{"compound": "adsorbate-free NiAl(110)", "system": "ordered monolayer of the thiol C4H10S (R-SH → RS* + ½ H2, R = butyl), 3.46 molecules/nm², 2 per cell", "method": "optB88-vdW on rev-vdW-DF2 geometries", "remark": "not checked against measurements", "energy of reaction per attached molecule starting from the unfunctionalised substrate and the gas (negative if downhill) [eV]": -1.45}
{"compound": "TS3 for Si–N cleavage in SiF₃-NHSiH₃ (Si3N4 cluster model) by OH⁻ in water", "system": "6 further explicit waters, etchant at 1 mol/L, associative path; at this point: 2 H transfers", "method": "B3LYP-D4/C-PCM", "Si-N bond distance (bond to the leaving group) [angstrom]": 1.885, "imaginary frequency magnitude [1/cm]": 1081}
{"compound": "CuCl(110) surface", "system": "ligand transfer Cl* + Al(CH3)3 → CH3* + AlCl(CH3)2, which hands CH3 to a top Cu atom (originally bonded to 3 Cl), 1.60 nm² surface cell", "method": "RPBE//r²SCAN+rVV10", "remark": "not checked against measurements; the product has a lower form; the whole slab distorted, so it may not be the real surface", "reaction energy from the separated reactants to the separated products [eV]": 0.15}
{"compound": "Rh", "space_group": "Fm-3m", "system": "F-O pair (F off-centre on a vacant Rh site and interstitial O), 108-site supercell, 2.81 Å apart, sharing no host neighbours, F beside 3 Rh, O beside 4 Rh", "method": "PBEsol on rescaled r²SCAN geometries", "remark": "not checked against measurements; may include binding to the vacancy beside F; the interaction reaches far, so further shells and periodic images may matter", "pair binding energy (positive when binding is favorable) [eV]": 0.341}
{"compound": "zircon-type ZrSiO₄", "system": "N_O, charge +3, spin 1, about C1 symmetry, nucleus: O with 1 N at 1.29 Å, 1 Si at 1.77 Å and 1 Zr at 2.71 Å, 1.29 Å from the atom with the most spin", "method": "hybrid DFT (HSE06)", "remark": "this charge is never the stable one; a lower, rearranged state exists", "p contribution to the site's PAW-sphere spin magnetisation [electrons]": 0.219}
{"compound": "gaseous Pt(CO)2(NCMe)", "system": "name: (acetonitrile)dicarbonylplatinum", "method": "ωB97X-D3(BJ)", "zero-point vibrational energy [eV]": 1.721}
{"compound": "elementary step HCHO* → CH₂* + O* on C₂H₅-covered Ru(0001) with 5.9 preadsorbed C₂H₅ per nm²", "system": "surface cell area 1.02 nm²", "method": "rev-vdW-DF2", "remark": "not checked against measurements; the layer rearranges into a higher form than its reference, and a lower one may exist", "ΔE_rxn (species adsorbed separately) [eV]": -1.08}
{"compound": "gaseous MoBr4", "system": "name: molybdenum tetrabromide", "method": "G0W0@ωB97X-D3(BJ)//ωB97X-D3(BJ)", "remark": "not checked against measurements", "E_B of occupied level 7 (numbered from the HOMO, degenerate levels grouped) [eV]": 13.0, "E_B of occupied level 8 (numbered from the HOMO, degenerate levels grouped) [eV]": 13.1, "E_B of occupied level 9 (numbered from the HOMO, degenerate levels grouped) [eV]": 24.3, "E_B of occupied level 10 (numbered from the HOMO, degenerate levels grouped) [eV]": 24.5}
{"compound": "aqueous cleavage of the Si-C bond of Si(OH)₃-CH₂F (a cluster model of a low-k film, as made or after a plasma) by HF", "system": "with 3 extra explicit water molecules and 1 M etchant, via an associative route", "method": "ωB97M-V/C-PCM//B3LYP-D4", "remark": "this method missed its lab check; the change with temperature is unreliable", "log10 of the pseudo-first-order Eyring rate constant per bond in s⁻¹ at 80 °C and 1 mol/L etchant": -10.9}
{"compound": "the reaction MoCp(CO)2(NO)* → Mo(cyclo[CCHCHCHCH])(CO)2(NO)* + H* on Mo(321) precovered with 10.8 NH per nm²", "system": "1.67 nm² cell", "method": "rev-vdW-DF2", "remark": "this method missed its lab check on clean surfaces' barriers; the surface itself rearranges; an adsorbed state may be short-lived; it may split as it lands; the barrier may be far too high, as the path may not begin at the reactant's lowest pose", "E_a from the adsorbed reactant [eV]": 1.26}
{"compound": "the aqueous cleavage of the Si-O bond of Si(OH)3-OH by acid hydrolysis with H3O⁺", "system": "4 further explicit waters, etchant at 1 mol/L, associative path", "method": "DLPNO-CCSD(T)/CBS//B3LYP-D4 plus ωB97M-V/SMD solvation", "remark": "this method missed its lab check; the change with temperature is unreliable; probably too high, as the hydronium must stay beside the bond", "log10 of the pseudo-first-order Eyring rate constant per bond in s⁻¹ at 80 °C and 1 mol/L etchant": -0.1, "log10 of the pseudo-first-order Eyring rate constant per bond in s⁻¹ at 160 °C and 1 mol/L etchant": 0.4}
{"compound": "hydroxylated (1̄11) surface of monoclinic ZrO₂ with 4.5 bridging OH groups per nm²", "system": "surface Zr atom (bonded to 6 O and H; 1.6 Å below the adsorbate-free surface's top heavy atom; one of 2 alike) beside intact adsorbed SiH4, adsorption density 0.75 nm⁻²", "method": "r²SCAN on r²SCAN+rVV10 geometries", "remark": "a bond of the surface opens", "Bader charge on Zr in the ground state [e]": 2.62, "net Bader charge of the core-ionized zirconium atom, core-hole charge included [e]": 2.65, "spread of the Zr 3d5/2 initial-state shifts across like atoms (highest minus lowest) [eV]": 0.13}
{"compound": "α-alumina", "space_group": "No. 167", "system": "Zr_Al–Ga_Al pair, charge 0, spin 1/2, about C1 symmetry, nucleus: Al with 6 O at 1.80 to 2.00 Å, 3.25 Å from the atom with the most spin", "method": "PBEsol on HSE06 geometries", "remark": "this charge is never the stable one", "²⁷Al C_Q [MHz]": -4.28, "spin-up minus spin-down electron count in the atom's Voronoi cell [electrons]": 0.007}
{"compound": "amorphous GaZnO_x (Ga/Zn = 2/1)", "system": "O atom (bonded to 3 Ga; 2.84 Å from the defect) at an O vacancy holding one H (charge -1; as H on metal; the missing O was bonded to 2 Ga and 1 Zn; nearest metals Ga at 1.4 Å, Zn at 1.8 Å, Ga at 2.2 Å, Ga at 3.1 Å and Ga at 3.2 Å)", "method": "DFT (r2SCAN)", "remark": "not checked against measurements; a learned potential made the glass; metals trap two of the electrons; without the cell's charged background, about 0.2 eV higher per unit of positive charge; with the core hole its sign may differ", "O 1s binding energy shift without final-state effects, relative to the O average in the defect-free film [eV]": 0.78, "O 1s binding energy shift without final-state effects, relative to the same atom in the absence of the defect [eV]": 0.06}
{"compound": "IGZO", "space_group": "No. 10", "system": "Zn_Ga–N_O pair, ordered cation arrangement, O site bonded to 2 Ga and 2 Zn at 2.03 Å on average, net magnetization 1 μB (q = -1), 0 μB (q = -2)", "method": "HISS", "remark": "the pair isn't bound at some charges; this method missed its lab check", "(−1/−2) level relative to the valence band maximum [eV]": 3.33, "(−1/−2) level's depth below the conduction band minimum [eV]": 0.71}
{"compound": "initially bare cubic TaN(100), after adsorbing 15.6 H per nm²", "system": "reaction H(g) → H(surface), 0.77 nm² cell", "method": "RPBE//r²SCAN+rVV10", "remark": "not checked against measurements; a rebuilt layer, which a real surface needn't reach; r2SCAN+rVV10's magnetism here may be an artefact; the slab may be too thin; the starting surface has a lower form", "ΔE_r averaged over coverage from 0 to this value [eV]": -2.59}
{"compound": "diamond cubic silicon", "system": "W_Si, q = -1, 1 unpaired spin, defect density 1e20 cm⁻³, without phonon-carrier scattering", "method": "HSE06 (partly with r²SCAN force constants) + T-matrix and Boltzmann transport", "remark": "the same calculation in r2SCAN missed its lab check on dopants that give free carriers; leaves out scattering by the defect's spin or reorientation; from a small supercell, whose images affect the defect strongly; the force constants are rough", "phonon thermal conductivity at room temperature with the defect's mass mismatch but unchanged force constants [W m⁻¹ K⁻¹]": 63.3, "lattice thermal conductivity at room temperature with defect scattering from force-constant changes only [W m⁻¹ K⁻¹]": 109}
{"compound": "a-In–Ga–Zn–O with cation ratio In:Ga:Zn = 1:2:1", "system": "Ga atom (bonded to 4 O at 1.82 to 1.87 Å) (the lower in coupling of 2 such), defect-free quenched configuration #7", "method": "HSE06 on r²SCAN geometries", "remark": "such values missed their lab check; a learned potential made the glass", "⁷¹Ga quadrupole coupling constant (C_Q) [MHz]": 10.2}
{"compound": "titanium nitride", "space_group": "No. 225", "system": "ordered substitutional alloy with W occupying 1/8 of the Ti sites, neutral Ti7WN8 cell of symmetry Fm-3m, in tension along [100], other stresses relaxed", "method": "RPBE", "true stress at 1% elongation [GPa]": 5.00, "true stress at 2.5% elongation [GPa]": 11.4, "true stress at 5% elongation [GPa]": 19.4, "true stress at 7.5% elongation [GPa]": 24.5, "true stress at 10% elongation [GPa]": 27.2, "true stress at 12.5% elongation [GPa]": 28.1}
{"compound": "hydroxylated hexagonal La₂O₃(0001) surface with 10.0 OH/nm²", "system": "band of the Mo-O stretch of O bonded to La and Mo (one mode per cell) at the reacting site after the step O-H* + MoO2Cl2 → O-MoO2Cl* + HCl, cell area 1.2 nm²", "method": "rev-vdW-DF2", "remark": "such values missed their lab check in r2SCAN+rVV10; one of several forms of this termination; the product may have lower forms", "band position (harmonic approximation) [1/cm]": 866}
{"compound": "one Xe atom on free-standing monolayer 1H-MoS2 with a hole of one ring (three Mo and three S columns)", "method": "rev-vdW-DF2 on r²SCAN+rVV10 geometries", "remark": "r2SCAN+rVV10 missed its lab check on the few such cases measured; the empty sheet may be in a higher spin state", "physisorption binding energy E_b (negative for a bound state) [eV]": -0.570}
{"compound": "reaction Ru(acac)3* → Ru(CH3C(O)CHC(CH2)O)(acac)2* + H* on Al/Ru-terminated RuAl(110)", "system": "acac: acetylacetonate", "method": "harmonic transition-state theory on rev-vdW-DF2", "remark": "this method missed its lab check on barriers; the barrier may be far too high, as the path may not begin at the reactant's lowest pose", "log10 of the forward rate constant in s⁻¹ at 200 °C": 10.2, "log10 of the forward rate constant in s⁻¹ at 300 °C": 10.5, "log10 of the forward rate constant in s⁻¹ at 400 °C": 10.8, "log₁₀(k_−1/s⁻¹), reverse step, per site with θ = 1 for each reacting adsorbate, T = 300 °C": 5.6, "reactive sticking coefficient at 300 °C (log10)": 0.0}
{"compound": "bare W(110) surface", "system": "band of the bend of CH bonded to two C and two W (mixed with the bend of CH bonded to two C and W; C-C stretch of CH bonded to two C and W; the 2nd highest in wavenumber of 5 such; one mode per cell) at the reacting site after the step RuCp2 → Ru(C5H5)* + C5H5*, cell area 1.1 nm²", "method": "r²SCAN+rVV10", "remark": "the product may have lower forms", "weight of the assigned motion in the band [%]": 45}
{"compound": "an extra Al atom in amorphous GeS2", "system": "charge 0, mean over cells", "method": "HSE06 on r²SCAN geometries", "remark": "not checked against measurements; a learned potential made the glass; charge or spin leaves the guest in some cells; the guest binds to a flaw of the glass in some cells; a lower path may be missing", "effective migration barrier over 10 Å, measured from the lowest site [eV]": 3.11}
{"compound": "SiO₂ on (11̄00)-oriented SiC (4H polytype)", "system": "C atom (bonded to 4 Si at 1.82 to 2.00 Å; 2.0 Å from the defect's centre; 0.3 Å into the 4H-SiC from the interface) at a Si dangling bond (backed by three C) (charge -1; at the interface) in a stack", "method": "PBEsol ΔSCF on HSE06 geometries", "remark": "atoms' shifts narrowly missed their lab check; one small model of the interface", "ΔE_B(C 1s) relative to the same atom in the defect-free system [eV]": -0.92, "C 1s ΔBE, initial-state part (with defect minus without, same atom) [eV]": -0.78, "screening part of the defect-induced C 1s core-level shift (same atom, with vs. without the defect) [eV]": -0.14}
{"compound": "zinc-blende gallium arsenide", "space_group": "No. 216", "system": "Hᵢ–Sn_Ga pair, charge +1, spin 1/2, about C3v symmetry, nucleus: Ga with 4 As at 2.45 to 2.47 Å, 6.91 Å from the atom with the most spin, mean of 3 alike", "method": "hybrid DFT (HSE06)", "remark": "this charge is never the stable one", "spin-up minus spin-down electron count in the atom's Voronoi cell [electrons]": 0.002, "local s-channel spin population (PAW-sphere projection) [electrons]": 0.001, "d contribution to the site's PAW-sphere spin magnetisation [electrons]": 0.001}
{"compound": "clean (101̄0) facet of AlN", "system": "etch step CH2F2(g) → CH2 (on 1 N) + 2 F (each on 1 Al), with the surface's Al-N formed, and Al-N parted (CH2F2 breaking its C-F bond), 0.93 nm² surface cell", "method": "r²SCAN+rVV10", "remark": "crowded by its periodic images; charges from the smooth valence density", "net Bader charge on the Al atom involved in the reaction at the transition state [e]": 2.43, "net Bader charge on the N atom involved in the reaction at the transition state [e]": -2.20, "net Bader charge on the C atom involved in the reaction at the transition state [e]": 0.73, "net Bader charge on the F atom involved in the reaction at the transition state [e]": -0.78}
{"compound": "hydroxylated monoclinic HfO2(-111), with 2.3 terminal OH, 2.3 bridging OH and 2.3 H2O per nm²", "system": "one impact of a neutral 50 eV Ar atom, normal incidence, impact parameters 1.16 Å to H (0.2 Å above the surface) and 1.18 Å to O (0.3 Å below), slab at 0 K, depth measured from the topmost host atom, positive inward", "method": "r²SCAN molecular dynamics", "remark": "one trajectory, not a mean", "instantaneous depth of the bombarding particle 28 fs into the trajectory [angstrom]": 0.83, "instantaneous depth of the bombarding particle 34.3 fs into the trajectory [angstrom]": 1.45, "instantaneous depth of the bombarding particle 43.5 fs into the trajectory [angstrom]": 1.94, "instantaneous depth of the bombarding particle 68.4 fs into the trajectory [angstrom]": 1.41, "instantaneous depth of the bombarding particle 108.6 fs into the trajectory [angstrom]": -0.61, "instantaneous depth of the bombarding particle 137.6 fs into the trajectory [angstrom]": -2.15}
{"compound": "beryllium selenide", "space_group": "No. 216", "system": "[110] tensile deformation with full transverse and shear relaxation", "method": "RPBE", "remark": "the same calculation in r2SCAN missed its lab check", "ideal strength in tension (first peak of the true stress vs. strain curve) [GPa]": 14.1}
{"compound": "a-In–Ga–Zn–O with cation ratio In:Ga:Zn = 2:3:1", "system": "O atom (of a hydroxyl; neighbours Ga at 1.91 Å (which has 5 O), In at 2.16 Å (6 O); H at 0.979 Å; 0.98 Å from the defect) at interstitial H (charge +1; as a hydroxyl; nearest metals Ga at 2.4 Å, Ga at 2.7 Å, In at 2.7 Å, Zn at 2.8 Å and Ga at 2.9 Å), broadened by 1 eV, energy scale aligned to the experimental peak of ZnO", "method": "LAK with a full core hole on r²SCAN geometries", "remark": "such values missed their lab check; a learned potential made the glass", "rising-edge energy at 0.25 Mb in the O K-edge absorption spectrum [eV]": 533.88, "O K-edge XAS intensity-weighted average energy (IWAE, 528–548 eV) [eV]": 539.54, "O K-edge NEXAFS peak position (1st of 3) [eV]": 535.9, "E_peak (O K-edge XAS, 2nd of 3 peaks) [eV]": 538.5, "O K-edge photoabsorption peak location (no. 3 of 3) [eV]": 544.7}
{"compound": "hexagonal ZnO (P63mc) in which Sc substitutes for 1.39% of the Zn (dopant concentration 5.9×10²⁰ cm⁻³)", "system": "periodic dopants in charge state q = 0, undoped lattice parameters from r2SCAN, w/o SOC", "method": "LAK on r²SCAN geometries", "remark": "the same calculation in HSE06 missed its lab check", "theoretical doping-induced band gap change between the host-like band edges [eV]": 0.034}
{"compound": "layered hexagonal GaN co-doped with 16.7 cat% Zn and 16.7 cat% Hf, held flat", "system": "on a wurtzite-phase (0001) template at -2% epitaxial strain, single quasirandom Ga₃₂Zn₈Hf₈N₄₈ supercell", "method": "r²SCAN+rVV10", "ECN(N)": 3.1, "mean N bond length [angstrom]": 1.870}